Simulation summary

Within rev-vdW-DF2, the band of the bend of OH bonded to Hf (mixed with the Hf-O stretch of OH bonded to Hf; torsion of OH bonded to Si; one mode per cell) at the reacting site after the step Hf-O-H* + InMe3 → Hf-O-InMe2* + CH4 (earlier: HfCl4 binds at O-H and loses Cl as HCl, then H2O replaces the grafted group's Cl with OH, releasing HCl (three times)) on α-cristobalite SiO2(101) with 4.9 single silanols per nm² (1.6 nm² cell) (remark: not checked against measurements; the product may have lower forms) is found to have an IR intensity per cell with the field normal to the surface of 4.1 km/mol.